Simulation summary

non-crystalline SiO$_2$ bearing 4.1 fluorine atoms per nm², etch step (*O)2SiF2 + CF3(g) → (*O)SiF2(CF3) + *O• (CF3• breaking the Si-O back bond, from the Si side), starting coordination of one Si at the site: 2 F at 1.56, 1.58 Å + 2 O at 1.60, 1.61 Å, scissile bond 1.61 Å, A$_{cell}$ = 1.45 nm² | RPBE//r2SCAN+rVV10 (remark: r2SCAN+rVV10 missed its lab check on barriers; a lower path may exist; one patch of a glass that a learned potential made; one site of one small amorphous model; semilocal DFT tends to lower or remove radicals' barriers; the surface is metastable, as it has a lower form) | energy barrier from the adsorbed reactants to the transition state 2.73 eV | transition state energy E$_{TS}$ referenced to the free reactants 2.87 eV | reverse activation barrier -0.03 eV | E$_a$,overall (largest value of later-state energy minus earlier-state energy) 2.90 eV
F-terminated Si(100)-(2×1), one F per dimer atom, etch step H(g) → H (on its neighbour Si), with the surface's Si-Si parted (the first reaction of H• near the Si-Si back bond of (*Si)2(*SiF)SiF), in-plane supercell area: 1.18 nm2 | r2SCAN+rVV10 (remark: this method missed its lab check on barriers; another bond may react more easily; no saddle was found; semilocal DFT tends to lower or remove radicals' barriers) | barrier height measured from the initial state of the reaction path 0.00 eV
amorphous Si$_3$N$_4$ surface with 4.3 NH$_2$ nm⁻² and 4.3 NH nm⁻², reaction N-H* + SiMe2(nBu)(NMe2) → N-SiMe2(nBu)* + HNMe2 (SiMe2(nBu)(NMe2) = butyl(dimethylamino)dimethylsilane), 2.33 nm² periodic slab model | rev-vdW-DF2//r2SCAN+rVV10 (remark: r2SCAN+rVV10 missed its lab check on barriers; its edge-sharing tetrahedra may be unusually reactive; one patch of a glass that a learned potential made; the slab has a lower form) | E$_a$ from the adsorbed state 1.29 eV | ΔE$_{TS}$ (vs. separated reactants) 0.54 eV
4H-SiC(0001) slab whose top-layer Si atoms are each capped with a single H, etch step (*C)3SiH + HCl(g) → (*C)3SiCl + H2(g) (HCl replacing H), lateral cell size: 0.98 nm² | HSE06-D3(BJ)//r2SCAN+rVV10 with a CCSD(T) cluster correction (remark: r2SCAN+rVV10 missed its lab check on barriers; on the hexagonally stacked one of this polytype's two terraces) | energy barrier from the adsorbed reactants to the transition state 1.97 eV | transition state energy E$_{TS}$ referenced to the free reactants 1.84 eV | E$_a$,rev (from adsorbed products) 2.84 eV | overall activation barrier including desorption (largest uphill energy difference from any state to a later one) 1.97 eV
AlN(0001) slab in which three of every four top aluminum atoms carry NH$_2$ and the fourth carries NH$_3$, reaction N-H* + HfCp2Cl2 → N-Hf(C5H5)2Cl* + HCl (HfCp2Cl2 = dichlorobis(cyclopentadienyl)hafnium), 1.00 nm² periodic slab model | ωB97M-V//r2SCAN+rVV10 (remark: r2SCAN+rVV10 missed its lab check on barriers; a higher saddle may lie on the way; the polar slab has an unscreened field) | E$_a$ from the adsorbed state 2.08 eV | ΔE$_{TS}$ (vs. separated reactants) 1.20 eV
non-crystalline TiO$_2$ with 4.1 surface OH groups per square nanometer, reaction O-H* + Hf(MeCp)2Me(OMe) → O-Hf(MeCp)2Me* + MeOH (Hf(MeCp)2Me(OMe) = methoxo(methyl)bis(methylcyclopentadienyl)hafnium), 1.46 nm² periodic slab model | HSE06-D3(BJ)//r2SCAN+rVV10 (remark: r2SCAN+rVV10 missed its lab check on barriers; one patch of a glass that a learned potential made) | E$_a$ from the adsorbed state 0.48 eV | ΔE$_{TS}$ (vs. separated reactants) -1.32 eV
bare Mo(110), reaction Ta(NtBu)(NMe2)3 → C10H26N4Ta* + H* (by C-H scission; Ta(NtBu)(NMe2)3 = (tert-butylimido)tris(dimethylamido)tantalum), 1.12 nm² cell | RPBE//r2SCAN+rVV10 (remark: r2SCAN+rVV10 missed its lab check on barriers; crowded by its periodic images) | E$_a$ from the adsorbed state 0.86 eV | ΔE$_{TS}$ (vs. separated reactants) 0.87 eV
H-passivated Si(001)-2×1, except at the reaction site, with a single Ge atom in the closest non-bonded top-layer site of the same type, reaction Si2H6(g) → SiH3* + SiH3* (dissociative adsorption) at the two atoms of one dimer (bare Si and bare Si), 2.36 nm² simulation cell | HSE06-D3(BJ)//r2SCAN+rVV10 (remark: r2SCAN+rVV10 missed its lab check on barriers) | activation barrier from the adsorbed state 0.31 eV | relative energy of the transition state (zero = separated reactants) -0.28 eV | barrier for the reverse reaction 2.61 eV | overall kinetic barrier (largest cumulative energy climb between any state and a later one) 0.31 eV
non-crystalline HfO$_2$ with 6.7 surface OH groups per square nanometer, reaction RuCpEt(CO)2 → Ru(C5H5)(CO)2* + Et* (RuCpEt(CO)2 = dicarbonyl(cyclopentadienyl)(ethyl)ruthenium), 1.19 nm² periodic slab model | HSE06-D3(BJ)//r2SCAN+rVV10 (remark: r2SCAN+rVV10 missed its lab check on barriers; a lower path may exist; a structure isn't fully relaxed; one patch of a glass that a learned potential made; the saddle may be that of another motion) | E$_a$ from the adsorbed state 2.73 eV | ΔE$_{TS}$ (vs. separated reactants) 1.47 eV
HfF4(-111), ligand transfer F* + Hhfac → hfac* + HF, which hands hfac to a top Hf atom (originally bonded to 6 F), 1.78 nm² cell | rev-vdW-DF2//r2SCAN+rVV10 (remark: r2SCAN+rVV10 missed its lab check on barriers) | intrinsic activation energy (relative to the adsorbed reactant) 0.66 eV | apparent activation barrier relative to the separated reactants -0.13 eV | reverse activation barrier relative to the adsorbed products 0.67 eV | maximum energy climb along the path through desorption, from any state to a later one 0.66 eV
hydroxylated α-Al2O3(0001), with 15.3 bridging OH per nm², reaction O-H* + O-Si(SiCl3)Cl2* → (O)2Si(SiCl3)Cl* + HCl (later ligand exchange; following O-H* + Si2Cl6 → O-Si(SiCl3)Cl2* + HCl; the grafted Si is bonded to one O and two OH of the surface; SiCl3 = trichlorosilyl), 1.37 nm² cell | ωB97M-V//r2SCAN+rVV10 (remark: r2SCAN+rVV10 missed its lab check on barriers; a lower path may exist; other bonds change too; the products lie above the transition state; the saddle covers only part of the step) | reaction barrier 0.50 eV | overall barrier height, largest energy difference between any state and a later, higher one, counting desorption 0.90 eV
clean Si(001)-(2×1) with a top layer of Ge, reaction In (second layer) + Ge (top layer) → In (top layer) + Ge (second layer) (direct exchange between the top two layers; the two bonded atoms swap places directly, with no adatom or vacancy to help), 2.36 nm² simulation cell | RPBE//r2SCAN+rVV10 (remark: not checked against measurements) | reaction barrier 0.66 eV | barrier for the reverse reaction 1.33 eV